{"formula": "threefold-coordinated Si atom with one dangling bond and three Si neighbours, near the interface between Al2O3 and Si(001)", "case": "0.5 Å into the Si from interface 2, the lower (001) face of Si against Al2O3, total charge 0, reaction: Si-H + HF → Si-F + H2", "xc": "HISS", "remark": "one path at one site in one model; not checked against measurements", "reactant-state energy measured from the neutral passivated site and a gas-phase HF molecule at infinite separation [eV]": -0.04, "ΔETS relative to a lone neutral passivated DB and HF gas [eV]": 1.48, "ΔE of the final state (reference: passivated site alone at q = 0 and free HF) [eV]": -0.60, "reaction energy from isolated reactants to isolated products [eV]": -0.91}